Computed values

[r²SCAN+rVV10] triclinic C₁₆H₂₀O₂S (P1̄): formation energy = -0.1 eV/atom
[r²SCAN] trigonal HfZr₃Zn₈ (P3m1): volume = 16 Å³/atom
[r²SCAN+rVV10 shifted to the HSE06 gap] monoclinic Cs₃TlBr₄ (P2/c): refractive index at long wavelengths = 1.74, electronic permittivity = 3.03, refractive index at 589 nm = 1.78, birefringence at long wavelengths = 0.006, birefringence at 589 nm = 0.007, Abbe number = 26
[r²SCAN] orthorhombic Li₂S₂O₇ (Pnma): mean Bader basin volume (Li) = 3.2 Å³, mean Bader basin volume (S) = 3.7 Å³, mean Bader basin volume (O) = 16.7 Å³
[r²SCAN+rVV10] triclinic C₂₂H₁₆O (P1̄): electrons per atom (filled shells, C 2p) = 2.8, band centre from the valence band top (filled shells, C 2p) = -4.96 eV, electrons per atom (filled shells, H 1s) = 0.7, band centre from the valence band top (filled shells, H 1s) = -5.81 eV, electrons per atom (filled shells, O 2p) = 4.6, band centre from the valence band top (filled shells, O 2p) = -3.34 eV
[r²SCAN] C2H5ClN4 (P21/c): r2SCAN gap without the coupling = 4.68 eV
[r²SCAN] monoclinic Mg₂ScPaN₄ (P2/m): energy above hull = 56 meV/atom, cohesive energy = 5.68 eV/atom, density = 6.41 g/cm³, formation energy with spin-orbit coupling = -1.571 eV/atom
[r²SCAN+rVV10] C16H12Cl4N2 (P21/c): electron mass (along b) = 12 m_e, electron mass (along a) = 31 m_e
[r²SCAN] cubic Sr₃Zn₄Al₄ (I4̄3m): nearest neighbours (Zn–Al) = 2.50 Å, nearest neighbours (Sr–Zn) = 3.27 Å
[r²SCAN+rVV10] orthorhombic Ba₂InSbTe₅ (Cmc2₁): elastic constant (C44) = 14.8 GPa, elastic constant (C55) = 29.1 GPa, elastic constant (C66) = 18.4 GPa
[r²SCAN] orthorhombic TaNbVMo (Imm2): mean Bader basin volume (Ta) = 17.4 Å³, mean Bader basin volume (Nb) = 16.6 Å³, mean Bader basin volume (V) = 12.5 Å³, mean Bader basin volume (Mo) = 18.6 Å³
[HSE06] monoclinic NaNpO(PO₄) (C2/c): theoretical band gap = 3.2 eV
[r²SCAN] Cs3PmV2O8 (P-3m1): volume = 20 Å³/atom
[r²SCAN+rVV10] monoclinic Co₂TaTe₆ (C2/m): permittivity at 633 nm (ε1) = 2.1, permittivity at 633 nm (ε2) = 17
[r²SCAN+rVV10] BiAlSe (P21/m): shear modulus = 12.2 GPa, Young's modulus = 30.5 GPa, Poisson ratio = 0.24, density = 5.83 g/cm³, hydrostatic bulk modulus = 17.3 GPa, universal anisotropy index = 3.0
[r²SCAN] tetragonal CaRu₂Ga₂B (P4/mmm): states at the Fermi level per eV per atom of its element (Ca 3d) = 0.22, states at the Fermi level per eV per atom of its element (Ru 4d) = 0.47, states at the Fermi level per eV per atom of its element (Ga 4s) = 0.025, states at the Fermi level per eV per atom of its element (Ga 4p) = 0.28, states at the Fermi level per eV per atom of its element (B 2p) = 0.13